Calculated properties

CdZnSSe [P3m1, No. 156], ε_biax = +1.2% in the (0001) plane / SevenNet-0 (machine-learned potential) / ΔE vs. the undeformed cell: 2.026 meV atom⁻¹ / mean in-plane stress σ∥ (positive = tensile): 1.070 GPa
BaAg2As2 [I4/mmm], +4.5% uniaxial strain along [100] / PET-MAD-S 1.6 (machine-learned potential) / ΔE vs. the undeformed cell: 10.62 meV atom⁻¹ / tension-positive uniaxial stress: 3.158 GPa
Ge3SiC [R3m, No. 160], uniaxial [0001] strain of -3%, laterally clamped / PET-OMat-S (machine-learned potential) / ΔE vs. the undeformed cell: 10.80 meV atom⁻¹ / tension-positive uniaxial stress: -6.393 GPa
ordered ZnS0.5Te0.5 [P3m1, No. 156], -0.75% [1-100] uniaxial strain / Stillinger-Weber (force field) / ΔE vs. the undeformed cell: 0.525 meV atom⁻¹ / tension-positive uniaxial stress: -0.919 GPa